{"compound": "InGaZnO4 (amorphous, quench rate = 270 K/ps)", "system": "O atom (bonded to 2 In and 1 Ga; 2.80 Å from the defect) at an O vacancy holding one H (charge -1; as H on metal; the missing O was bonded to 2 In and 1 Ga; nearest metals In at 1.8 Å, Ga at 2.1 Å, In at 2.4 Å, In at 3.5 Å and Ga at 3.5 Å)", "method": "DFT-r2SCAN", "remark": "such values missed their lab check; a learned potential made the glass; it may ionize in a larger cell; metals trap two of the electrons, and in HSE06 such forms are almost never as stable as charge +1", "nuclear quadrupole coupling constant C_Q of ¹⁷O [MHz]": 5.92, "η (EFG)": 0.56}